Calculated properties

Q: What does HSE06 ΔSCF on r²SCAN+rVV10 geometries give for a C atom (in C7H11NZr; bonded to 3 H and N; one of 2 alike) of the adsorbed product of the step O-H* + O-Zr(C5H5)(NMe2)2* → (O)2Zr(C5H5)(NMe2)* + HNMe2 (earlier: ZrCp(NMe2)3 binds at O-H and loses NMe2 as HNMe2) on amorphous SiO2 with 4.1 OH per nm² (coverage 0.69 per nm²) (remark: not checked against measurements; one small patch, and a learned potential made the glass; the surface is metastable, as it has a lower form; the product may have lower forms)?
A: The C 1s core-level shift relative to C bonded to 3 H and N in gas-phase ZrCp(NMe2)3 is 0.45 eV.

Task: estimate the PBEsol ΔSCF on r²SCAN geometries result for the complex formed by a B substitutional and a H interstitial defect in diamond (C) (charge 0, atom: C with 1 B at 1.53 Å and 3 C at 1.53 Å, 1.5 Å from the defect) (remark: such values missed their lab check).
Answer: C 1s binding energy shift with respect to the pristine bulk -0.95 eV

Q: What does PBEsol ΔSCF on HSE06 geometries give for a C atom (bonded to 1 H at 1.09 Å and 3 Si at 1.99 to 2.01 Å; 0.5 Å into the amorphous SiO2 from the interface at the Si face (0001) of 4H-SiC) in a stack of SiO₂/4H-SiC (polar faces) (remark: atoms' shifts narrowly missed their lab check; one small model of the interface; includes this model's interface dipole)?
A: The C 1s XPS peak shift toward higher binding energy from the average position inside the 4H-SiC is 0.34 eV, the initial-state shift of the carbon 1s binding energy from its mean value inside the 4H-SiC is 0.54 eV and the C 1s final-state shift vs. the mean BE inside the 4H-SiC is -0.20 eV.

Q: What does PBEsol ΔSCF on r²SCAN+rVV10 geometries give for a C atom (bonded to H and 2 C) of intact adsorbed acetylacetone (enol) on fluorinated (-111) face of monoclinic-phase HfO₂ carrying 18.3 fluorine atoms per square nanometer (surface concentration Γ = 0.76 nm⁻²) (remark: not checked against measurements; the surface is metastable, as it has a lower form; a bond of the surface opens)?
A: The ΔBE(C 1s) vs. C bonded to H and 2 C in Hacac(g) is 1.71 eV.

Q: What does RPBE ΔSCF on r²SCAN+rVV10 geometries give for a C atom (bonded to 3 H and Al, and to Al of the surface) of intact adsorbed AlMe3 on bare NiAl(110) surface (surface concentration Γ = 1.08 nm⁻²) (remark: not checked against measurements)?
A: The C 1s XPS chemical shift vs. gas-phase Al(CH3)3 (its C bonded to 3 H and Al), corrected by adding the work function of the surface without the adsorbate is -1.39 eV.

Q: What does r²SCAN ΔSCF on r²SCAN+rVV10 geometries give for a C atom (in CH4O2S, which has no bond to the surface; bonded to 3 H and S) of reacted MeSO3H (split into CH4O2S (with no bond to the surface) and O (on Si)) on Si(100)-(2×1):H,OH with one of each on every dimer and all OH along the same edge of the row (surface concentration Γ = 0.85 nm⁻²) (remark: not checked against measurements; other products may be lower)?
A: The C 1s binding energy shift with respect to C bound to 3 H and one S in gaseous methanesulfonic acid is -2.49 eV, the initial-state part of the C 1s shift (relative to C bonded to 3 H and S in gaseous MeSO3H) is -1.06 eV and the final-state (screening) part of the C 1s shift (relative to C bonded to 3 H and S in gaseous MeSO3H) is -1.43 eV.

Task: estimate the r²SCAN ΔSCF on r²SCAN+rVV10 geometries result for a C atom (in CH3In; bonded to 3 H and In) of reacted InMe3 (split into CH3In (on Al and Ru) and 2 × CH3 (on Al and Ru)) on bare RuAl(110) (coverage 1.00 per nm²) (remark: not checked against measurements; other products may be lower; a charge-transfer final state, so the main line may lie higher).
Answer: C 1s XPS chemical shift vs. gas-phase In(CH3)3 (C bonded to 3 H and In) after adding the surface's pre-adsorption work function -0.85 eV and final-state (screening) part of the C 1s shift (relative to C bonded to 3 H and In in gaseous InMe3, after adding the adsorbate-free surface's work function) -2.11 eV

Task: estimate the HSE06 ΔSCF on r²SCAN+rVV10 geometries result for a C atom (bonded to 3 H and N; one of 2 alike) of intact adsorbed SiMe3(NMe2) on (-111)-oriented monoclinic ZrO₂ after surface hydroxylation (4.5 × 10¹⁴ OH/cm² in bridging sites) (surface concentration Γ = 0.75 nm⁻²) (remark: not checked against measurements; a bond of the surface opens).
Answer: EB(C 1s) − EB(C 1s of C bonded to 3 H and one N in SiMe3(NMe2) gas) -1.09 eV

Task: estimate the r²SCAN ΔSCF on r²SCAN+rVV10 geometries result for a C atom (in C4H12NSi; bonded to 3 H and N; one of 2 alike) of the adsorbed product of the step SiMe2(NMe2)2 → SiMe2(NMe2)* + NMe2* on bare TiN(100) (coverage 0.86 per nm²) (remark: not checked against measurements; the product may have lower forms; the hole is probably overscreened in this small cell).
Answer: C 1s core-electron binding energy shift (ΔCEBE) from C attached to 3 H and one N in an isolated SiMe2(NMe2)2 molecule after adding the work function of the surface without adsorbate -1.80 eV and final-state (screening) part of the C 1s shift (relative to C bonded to 3 H and N in gaseous SiMe2(NMe2)2, after adding the adsorbate-free surface's work function) -1.95 eV

Q: What does RPBE ΔSCF on r²SCAN+rVV10 geometries give for a C atom (bonded to 2 H and 2 C) of intact adsorbed EtCOOH on clean Mo(110) (surface concentration Γ = 0.89 nm⁻²) (remark: not checked against measurements)?
A: The core-level C 1s binding-energy shift (relative to C bonded to 2 H and 2 C in gaseous EtCOOH, after adding the adsorbate-free surface's work function) is -1.63 eV.

Task: estimate the PBEsol ΔSCF on r²SCAN geometries result for the complex formed by a N atom occupying a C lattice site and a P atom occupying a Si lattice site in 4H-SiC [P6₃mc, No. 186] (4H polytype, charge 0, on the C site with 4 Si at 1.88 to 1.90 Å and the Si site with 4 C at 1.88 to 1.89 Å, atom: C with 1 P at 1.81 Å and 3 Si at 1.88 to 1.91 Å, 1.8 Å from the defect) (remark: such values missed their lab check).
Answer: C 1s binding energy shift with respect to the corresponding site in the pristine bulk 0.54 eV and C 1s XPS chemical shift vs. the mean of all carbon sites in the defect-free crystal 0.52 eV

Q: What does r²SCAN ΔSCF on r²SCAN+rVV10 geometries give for a C atom (bonded to H and 2 C, and to Cu of the surface) of intact adsorbed hexafluoroacetylacetone (enol) on clean Cu(111) (surface concentration Γ = 1.14 nm⁻²) (remark: not checked against measurements)?
A: The core-level C 1s binding-energy shift (relative to C bonded to H and 2 C in gaseous Hhfac, after adding the adsorbate-free surface's work function) is -2.72 eV, the initial-state part of the C 1s shift (relative to C bonded to H and 2 C in gaseous Hhfac, after adding the adsorbate-free surface's work function) is 0.21 eV and the final-state (screening) part of the C 1s shift (relative to C bonded to H and 2 C in gaseous Hhfac, after adding the adsorbate-free surface's work function) is -2.93 eV.

Task: estimate the PBEsol ΔSCF on r²SCAN+rVV10 geometries result for a C atom (bonded to 3 H and C) of intact adsorbed EtSH on clean Ir(111) (surface concentration Γ = 0.98 nm⁻²) (remark: not checked against measurements).
Answer: core-level C 1s binding-energy shift (relative to C bonded to 3 H and C in gaseous EtSH, after adding the adsorbate-free surface's work function) -0.86 eV

Q: What does RPBE ΔSCF on r²SCAN+rVV10 geometries give for a C atom (bonded to 2 H, C and S) of intact adsorbed EtSH on bare Co(0001) (coverage 1.19 per nm²) (remark: not checked against measurements; at best metastable, as a reacted form is lower)?
A: The core-level C 1s binding-energy shift (relative to C bonded to 2 H, C and S in gaseous EtSH, after adding the adsorbate-free surface's work function) is -1.60 eV.

Q: What does RPBE ΔSCF on r²SCAN+rVV10 geometries give for a C atom (in C2H3O; bonded to 3 H and C) of reacted MeCHO (split into C2H3O (on Ru) and H (on Ru)) on clean Ru(0001) (surface concentration Γ = 0.99 nm⁻²) (remark: not checked against measurements; other products may be lower)?
A: The core-level C 1s binding-energy shift (relative to C bonded to 3 H and C in gaseous MeCHO, after adding the adsorbate-free surface's work function) is -2.10 eV.

Task: estimate the r²SCAN ΔSCF result for the complex formed by a C atom occupying an O lattice site and a H interstitial defect in ZrHfO₄ [Pc, No. 7] (polar orthorhombic phase, Hf and Zr in alternate (001) planes, charge +3, on the O site with 2 Zr at 2.04 to 2.16 Å and 1 Hf at 2.13 Å, atom: C with 1 H at 1.09 Å, 2 O at 1.45 to 1.46 Å, 1 Hf at 2.22 Å and 2 Zr at 2.54 to 2.65 Å, part of the defect) (remark: such values missed their lab check).
Answer: C 1s core-level shift with respect to C_O in the -2 charge state 7.39 eV, C 1s BE shift due to initial-state effects, relative to the C-on-O defect at q = -2 6.40 eV and core-hole screening contribution to the C 1s binding-energy shift with respect to substitutional C_O with charge -2 0.99 eV

Task: estimate the RPBE ΔSCF on r²SCAN+rVV10 geometries result for a C atom (bonded to H and 2 C, and to 2 W of the surface; one of 2 alike) of intact adsorbed (2,4-dimethylpentadienyl)(ethylcyclopentadienyl)ruthenium on clean W(110) (surface concentration Γ = 0.88 nm⁻²) (remark: not checked against measurements; partly dissociated, with a bond stretched by over 18%).
Answer: core-level C 1s binding-energy shift (relative to C bonded to H, 2 C and Ru in gaseous Ru(EtCp)(dmpd), 1.43, 1.43 and 2.19 Å from its heavy neighbours, after adding the adsorbate-free surface's work function) -0.71 eV

Q: What does RPBE ΔSCF on r²SCAN+rVV10 geometries give for a C atom (bonded to 2 C and N; one of 2 alike) of intact adsorbed benzotriazole on bare NiSi (010) substrate (Pnma axes, b < a, c) (surface concentration Γ = 0.89 nm⁻²) (remark: not checked against measurements; the thin slab distorts; the surface is metastable, as it has a lower form)?
A: The core-level C 1s binding-energy shift (relative to C bonded to N and 2 C in gaseous benzotriazole, 1.38, 1.40 and 1.41 Å from its heavy neighbours, after adding the adsorbate-free surface's work function) is -1.03 eV.

Task: estimate the r²SCAN ΔSCF on r²SCAN+rVV10 geometries result for a C atom (in CH3; bonded to 3 H, and to Ga of the surface) of reacted AlMe3 (split into C2H6Al (on O) and CH3 (on Ga)) on non-crystalline InGaZnO₄ carrying 6.9 OH per nm² of surface (surface concentration Γ = 0.86 nm⁻²) (remark: not checked against measurements; one small patch, and a learned potential made the glass; the surface is metastable, as it has a lower form; other products may be lower).
Answer: C 1s XPS chemical shift vs. gas-phase Al(CH3)3 (its C bonded to 3 H and Al) -0.95 eV, initial-state contribution to the C 1s core-level shift relative to C bonded to 3 H and Al in gas-phase AlMe3 0.54 eV and final-state (screening) part of the C 1s shift (relative to C bonded to 3 H and Al in gaseous AlMe3) -1.49 eV

Q: What does r²SCAN ΔSCF on r²SCAN+rVV10 geometries give for a C atom (in C13H17HfO; bonded to H, 2 C and Hf; C-C 1.41 to 1.42 Å, C-Hf 2.55 Å; one of 4 alike) of the adsorbed product of the step O-H* + Hf(MeCp)2Me(OMe) → O-Hf(MeCp)2(OMe)* + CH4 on hydroxylated α-Al2O3(0001), with 15.3 bridging OH per nm² (coverage 0.73 per nm²) (remark: not checked against measurements; the product may have lower forms)?
A: The core-level C 1s binding-energy shift (relative to C bonded to H, 2 C and Hf in gaseous Hf(MeCp)2Me(OMe), 1.42, 1.42 and 2.50 Å from its heavy neighbours) is -1.61 eV, the initial-state part of the C 1s shift (relative to C bonded to H, 2 C and Hf in gaseous Hf(MeCp)2Me(OMe), 1.42, 1.42 and 2.50 Å from its heavy neighbours) is -0.86 eV and the final-state (screening) part of the C 1s shift (relative to C bonded to H, 2 C and Hf in gaseous Hf(MeCp)2Me(OMe), 1.42, 1.42 and 2.50 Å from its heavy neighbours) is -0.75 eV.

Task: estimate the RPBE ΔSCF on r²SCAN+rVV10 geometries result for a C atom (in CH3; bonded to 3 H, and to 2 Rh of the surface; one of 2 alike) of reacted SiMe3(NHSiMe3) (split into C4H13NSi2 (on Rh) and 2 × CH3 (on Rh)) on bare Rh(111) (coverage 1.01 per nm²) (remark: not checked against measurements; other products may be lower).
Answer: core-level C 1s binding-energy shift (relative to C bonded to 3 H and Si in gaseous SiMe3(NHSiMe3), after adding the adsorbate-free surface's work function) -0.48 eV

Task: estimate the r²SCAN ΔSCF on r²SCAN+rVV10 geometries result for a C atom (bonded to 2 O and C, and to N of the surface) of intact adsorbed acetic acid on bare AlN(10-10) surface (surface concentration Γ = 1.08 nm⁻²) (remark: not checked against measurements; at best metastable, as a reacted form is lower).
Answer: chemical shift ΔEb of the carbon 1s binding energy relative to carbon bonded to 2 oxygen atoms and to carbon in AcOH vapour -2.62 eV, ΔBE_initial-state(C 1s) vs. C bonded to 2 O and C in AcOH(g) -0.34 eV and C 1s BE shift due to final-state effects (ref. C bound to 2 O and C in AcOH vapour) -2.28 eV

Task: estimate the PBEsol ΔSCF on r²SCAN+rVV10 geometries result for a C atom (in C4H12NSi; bonded to 2 H, N and C; one of 2 alike) of reacted SiH3(NEt2) (split into C4H12NSi (on Co and Si) and H (on Co and Si)) on adsorbate-free (111) surface of CoSi₂ with Si/Co/Si as its top three atomic layers (surface concentration Γ = 0.91 nm⁻²) (remark: not checked against measurements; other products may be lower).
Answer: core-level C 1s binding-energy shift (relative to C bonded to 2 H, N and C in gaseous SiH3(NEt2), after adding the adsorbate-free surface's work function) -0.60 eV

Task: estimate the PBEsol ΔSCF on r²SCAN+rVV10 geometries result for a C atom (in C7H9Ru; bonded to H, 2 C and Ru; one of 4 alike) of the adsorbed product of the step N-H* + Ru(EtCp)2 → N-Ru(EtCp)* + EtCpH on NH₂/NH-terminated β-Si₃N₄(0001) with 6.0 NH₂ nm⁻² and 6.0 NH nm⁻² (surface concentration Γ = 0.67 nm⁻²) (remark: not checked against measurements; the product may have lower forms).
Answer: core-level C 1s binding-energy shift (relative to C bonded to H, 2 C and Ru in gaseous Ru(EtCp)2, 1.43, 1.43 and 2.18 Å from its heavy neighbours) -1.21 eV